Calculations on a N interstitial complexed with Ga-site Fe (Nᵢ–Fe_Ga) in gallium mononitride (GaN) (charge +1, spin 5/2, about C1 symmetry, nucleus: Ga with 4 N at 1.89 to 2.09 Å, 3.48 Å from the atom with the most spin) with DD-PBE0 on HSE06 geometries (remark: a state with opposed spins is lower; not HSE06's ground state) yield a quadrupole coupling eQVzz/h of ⁶⁹Ga of 66.3 MHz and a net spin on the atom (in its Voronoi cell) of 0.025 electrons.
Calculations on Ga-site Li complexed with Ga-site Hf (LiGa–HfGa) in monoclinic gallium sesquioxide (charge +1, spin 1, on the Ga site with 4 O at a mean 1.84 Å and the Ga site with 6 O at a mean 2.00 Å, about C1 symmetry, nucleus: Ga with 6 O at 1.92 to 2.09 Å, 2.02 Å from the atom with the most spin) with DD-PBE0 on HSE06 geometries yield a quadrupole coupling eQVzz/h of ⁶⁹Ga of 13.1 MHz and a net spin on the atom (in its Voronoi cell) of -0.006 electrons.